First-principles data

## Zr₂NbPt in Ama2
DFT (r2SCAN) results
electric field gradient Vzz at Pt: -2.99 ×10²¹ V/m²
EFG asymmetry parameter η at the Pt site: 0.11

## GaSnBiTe in R3m
r2SCAN+rVV10 results
electric field gradient Vzz at Ga: -6.03 ×10²¹ V/m²
magnitude of CQ(Ga): 24.9 MHz
highest ν_NQR(Ga): 12.5 MHz
electric field gradient Vzz at Sn: -3.84 ×10²¹ V/m²
electric field gradient Vzz at Bi: -5.34 ×10²¹ V/m²
magnitude of CQ(Bi): 54.5 MHz